Computed values

r²SCAN+rVV10 predicts that the (010) surface of monoclinic Tl2PbGeS4 [P2_1/c] (top layer Tl, then S, 2 S (out of GeS2), Ge (out of GeS2), TlPb, S, S, TlPb, Tl, S, GeS2 and GeS2, from the bulk band edges) has an IP of 5.7 eV.